| formula | space group | case | functional | remark | result |
|---|---|---|---|---|---|
| ordered Mg0.75Cd0.25Te | P-43m, no. 215 | As_Te defect, ordered alloy | r²SCAN+rVV10 with HSE06 band edges | this method missed its lab check | most positive stable charge state 1 e; lowest stable charge state -1 e |
| ordered GeSe0.25S0.75 | P-1, no. 2 | Ir_Ge defect, chemically ordered alloy, 2i lattice site, coordination shell of 2 S and 1 Se with mean radius 2.48 Å | HSE06 | - | most positive stable charge state 1 e; lowest stable charge state -3 e |
| bixbyite dysprosium(III) oxide | - | vanadium dopant on a Dy site, Wyckoff position 24d, coordinated by 6 O at an average distance of 2.28 Å | r²SCAN with HSE06 band edges | this method missed its lab check | most positive stable charge state 2 e; lowest stable charge state -1 e |
| zinc-blende cadmium telluride | - | Ta_Cd defect | HSE06 | a charge may not be stable; a further charge may be stable | most positive stable charge state 3 e |
| cubic calcium fluoride | - | Cl_i defect | r²SCAN with HSE06 band edges | a lower state may be missing; the guest may have taken a host atom's site; a further charge may be stable; the carriers may be the host's own; a charge may not be stable | most positive stable charge state 3 e |
| rhombohedral LaAlO3 | R-3c | Zr on La's site | r²SCAN with HSE06 band edges | this method missed its lab check | most positive stable charge state 1 e |
| GaAl3P4 | P-43m | Ni on Ga's site, an ordered alloy | r²SCAN with HSE06 band edges | this method missed its lab check | most positive stable charge state 0.00 e |
| InAl7N8 | Cm | Re on In's site, an ordered alloy | DD-RSH-CAM | - | most positive stable charge state 4 e; lowest stable charge state -1 e |
| ordered ZnSe0.25S0.75 | P-43m, no. 215 | Pb_Zn defect, ordered alloy | r²SCAN with HSE06 band edges | - | most positive stable charge state 2 e; lowest stable charge state 0.00 e |
| ordered PbZr0.5Ti0.5O3 | R3m, no. 160 | Bi_Ti defect | HSE06 | this method missed its lab check | most positive stable charge state 1 e; lowest stable charge state -1 e |
| Al7BN8 | Cm, no. 8 | K_B defect, ordered alloy | DD-RSH-CAM | a further charge may be stable | most positive stable charge state 4 e; lowest stable charge state -2 e |
| wurtzite BeO | P63mc | Cd on Be's site | r²SCAN with HSE06 band edges | a further charge may be stable | most positive stable charge state 1 e; lowest stable charge state -2 e |
| magnesium aluminum oxide spinel | Fd-3m, no. 227 | Ru_Mg defect | DD-RSH-CAM | the carriers may be the host's own; a charge may not be stable; a further charge may be stable | most positive stable charge state 4 e |
| 2H-MoTe2 | P63/mmc | interstitial O | HSE06 | a lower state may be missing; a charge may not be stable; a further charge may be stable; this method missed its lab check | most positive stable charge state 0.00 e; lowest stable charge state -1 e |
| ordered Mg0.125Zn0.875Se | F-43m, no. 216 | B_i defect, ordered alloy | HSE06 | a lower state may be missing; the guest may have taken a host atom's site; this method missed its lab check | most positive stable charge state 3 e |
| hexagonal lanthanum(III) oxide | - | In_La defect | HSE06 | a charge may not be stable; the carriers may be the host's own; a further charge may be stable | most positive stable charge state 2 e |
| hexagonal cadmium(II) sulfide | - | vanadium dopant on a Cd site | r²SCAN+rVV10 with HSE06 band edges | a charge may not be stable; this method missed its lab check | most positive stable charge state 2 e |
| ordered Mg0.5Zn0.5Se | P-4m2, no. 115 | Ge_Mg defect, ordered alloy | r²SCAN+rVV10 with HSE06 band edges | a further charge may be stable | most positive stable charge state 2 e; lowest stable charge state 0.00 e |
| ordered Hf0.5Zr0.5O2 | P-1, no. 2 | Si_Zr defect, ordered alloy | HSE06 | the carriers may be the host's own; a charge may not be stable; a further charge may be stable | most positive stable charge state 2 e |
| ordered Mg0.25Zn0.75Se | P-43m, no. 215 | Sr_Mg defect, ordered alloy | DD-RSH-CAM | a further charge may be stable | most positive stable charge state 2 e; lowest stable charge state 0.00 e |
| rhombohedral barium titanium oxide | R3m, no. 160 | Er_Ti defect | DD-RSH-CAM | this method missed its lab check | most positive stable charge state 1 e; lowest stable charge state -1 e |
| rhombohedral molybdenum(IV) sulfide | - | K_i defect | HSE06 | a lower state may be missing; this method missed its lab check | most positive stable charge state 1 e; lowest stable charge state 0.00 e |
| GaAl7N8 | Cm | Nb on Ga's site, an ordered alloy | DD-RSH-CAM | - | most positive stable charge state 2 e; lowest stable charge state -1 e |
| ordered Ga0.5Al0.5Sb | P-4m2, no. 115 | As_i defect, ordered alloy | HSE06 | a lower state may be missing; a further charge may be stable; this method missed its lab check | most positive stable charge state 1 e; lowest stable charge state -1 e |
| 2H-molybdenum diselenide | - | Ni_Mo defect | r²SCAN+rVV10 with HSE06 band edges | this method missed its lab check | most positive stable charge state 1 e |
| BiSbTe3 | P2/m, no. 10 | Cu_Bi defect, ordered alloy | r²SCAN+rVV10 with HSE06 band edges | a further charge may be stable; this method missed its lab check | most positive stable charge state 0.00 e; lowest stable charge state -2 e |
| rhombohedral antimony tritelluride | - | Au_i defect | r²SCAN+rVV10 with HSE06 band edges | a lower state may be missing; this method missed its lab check | most positive stable charge state 1 e; lowest stable charge state -1 e |
| ZrSiO4 | I41/amd | Nb on Zr's site | DD-RSH-CAM | this method missed its lab check | most positive stable charge state 1 e |
| ordered GeSe0.75S0.25 | P-1, no. 2 | Bi_S defect, ordered alloy | r²SCAN+rVV10 with HSE06 band edges | this method missed its lab check | most positive stable charge state 1 e; lowest stable charge state -1 e |
| ordered In0.5Al0.5P | P-4m2, no. 115 | Cr_In defect | HSE06 | this method missed its lab check | most positive stable charge state 1 e |
| orthorhombic tantalum(V) nitride | - | Ir_Ta defect, Wyckoff position 8f, coordinated by 6 N at 2.09 Å on average | r²SCAN with HSE06 band edges | a charge may not be stable; a further charge may be stable | most positive stable charge state 6 e |
| stibnite Sb2S3 | Pnma | Cl on S's site, on the 4c site with 3 Sb neighbours at a mean 2.75 Å | HSE06 | this method missed its lab check | most positive stable charge state 1 e; lowest stable charge state -1 e |